Within r2SCAN+rVV10, the band of the symmetric Si-C stretch of CH3 bonded to Si (one mode per cell) at the reacting site after the step Si-H* + SiMe3(NMe2) → Si-SiMe3* + HNMe2 on Si(100)-(2×1), with one H on each dimer atom (1.2 nm² cell) (remark: the product may have lower forms) is found to have a mean bond distance of the stretching bonds of 1.874 Å, an axial component of the bond's Cartesian interatomic force constant of 14.1 eV/Å² and a fraction of the band's vibrational character from the assigned motion of 80 %.